First-principles data

When the Au interstitial (Au(i)) in monoclinic HfO2 (charge 0, spin 1/2, about C1 symmetry, nucleus: Hf with 7 O at 2.03 to 2.29 Å, 4.39 Å from the atom with the most spin) is calculated with PBEsol on HSE06 geometries (remark: hardly checked against measurements for such a metal; this charge is never the stable one; the isotropic part lacks core polarization), the isotropic component of the ¹⁷⁷Hf hyperfine tensor is 30.4 MHz and the axial part (A∥ − A_iso)/2 of the ¹⁷⁷Hf hyperfine tensor is 1.63 MHz.